BaPbTi2O6 (space group I4mm)
functional: DFT-LDA
hole conductivity effective mass (directional harmonic mean): 0.864 m0